Computed values

* triclinic RaH$_2$SiP$_4$O$_{14}$ in P$\bar{1}$: r²SCAN H 1s electron count per atom (filled states) 0.4, occupied H 1s band centre relative to the VBM -7.53 eV, Si 3p electron count per atom (filled states) 1.0, occupied Si 3p band centre relative to the VBM -6.92 eV, P 3p electron count per atom (filled states) 1.1, occupied P 3p band centre relative to the VBM -5.46 eV
* hexagonal ZrPdAs in P$\bar{6}$2m: r²SCAN average interband ε₂ between 800 and 2500 nm 22
* monoclinic Y$_4$Ga$_2$O$_9$ in P2$_1$/c: r²SCAN second-order elastic constant C$_{11}$ 213 GPa, second-order elastic constant C$_{12}$ 69.1 GPa, second-order elastic constant C$_{13}$ 81.1 GPa, second-order elastic constant C$_{22}$ 216 GPa, second-order elastic constant C$_{23}$ 86.9 GPa, second-order elastic constant C$_{33}$ 210 GPa
* orthorhombic LiCu$_3$O$_2$ in Ibam: r2SCAN shifted to the HSE06 gap long-wavelength refractive index 2.57, ε$_∞$ 6.63, refractive index at 589 nm 2.89, static electronic birefringence 0.159, birefringence (λ = 589 nm) 0.320, direct-transition absorption onset at α = 1 × 10⁴ cm⁻¹ 2.20 eV
* tetragonal ZnAu$_2$F$_8$ in P4/mcc: HSE06 calculated lowest direct bandgap 3.74 eV, bandgap calculated with spin–orbit coupling (SOC) 3.69 eV, calculated lowest direct energy gap with spin–orbit effects 3.69 eV
* tetragonal LaRu$_2$SiP in I4mm: r²SCAN average partial charge on lanthanum by Bader partitioning 1.58 e, average partial charge on ruthenium by Bader partitioning -0.62 e, average partial charge on silicon by Bader partitioning 0.31 e, average partial charge on phosphorus by Bader partitioning -0.64 e
* τ-boride Ni$_{21}$B$_6$Sb$_2$: r²SCAN Drude plasma frequency 2.33 eV, rms Fermi velocity ⟨v_F²⟩^(1/2) 1.81 ×10⁵ m/s, ρ·λ 18.6 ×10⁻¹⁶ Ω m², charge-current spin polarization P$_j$ -13 %
* cubic K$_2$MnVF$_6$ in Fm$\bar{3}$m: HSE06 calculated lowest direct bandgap 3.49 eV
* SrTa4S8 in C2/m: HSE06 maximum absolute site-projected moment within Ta spheres 0.28 Bohr magnetons
* tetragonal Ba$_2$Au$_4$Zn$_3$Bi in P$\bar{4}$m2: r²SCAN average partial charge on barium by Bader partitioning 1.35 e, average partial charge on gold by Bader partitioning -0.89 e, average partial charge on zinc by Bader partitioning 0.29 e, average partial charge on bismuth by Bader partitioning -0.01 e
* Ti3MnCu2Al3 in P-62m: r²SCAN calculated energy band gap 0.0 eV
* orthorhombic Zr$_3$InS in Cmcm: r²SCAN ε$_2$ at 0.5 eV excluding the intraband (Drude) term 48, ε$_2$ at 0.75 eV excluding the intraband (Drude) term 36, ε$_2$ at 1 eV excluding the intraband (Drude) term 28, ε$_2$ at 1.25 eV excluding the intraband (Drude) term 23, ε$_2$ at 1.5 eV excluding the intraband (Drude) term 23, ε$_2$ at 2 eV excluding the intraband (Drude) term 19
* monoclinic Ba$_2$GaSn$_2$ in C2/m: r²SCAN ΔE$_f$ -0.7 eV atom⁻¹
* C10H9AgF3N3O3S in P-1: r2SCAN+rVV10 ΔE$_f$ -0.4 eV atom⁻¹
* monoclinic CaYbFeN$_2$ in C2/m: HSE06 calculated energy band gap 0.5 eV
* triclinic C$_{13}$H$_{16}$N$_4$O$_3$ in P$\bar{1}$: r2SCAN+rVV10 C 2p electron count per atom (filled states) 2.6, occupied C 2p band centre relative to the VBM -5.28 eV, H 1s electron count per atom (filled states) 0.6, occupied H 1s band centre relative to the VBM -5.60 eV, O 2p electron count per atom (filled states) 4.3, occupied O 2p band centre relative to the VBM -4.81 eV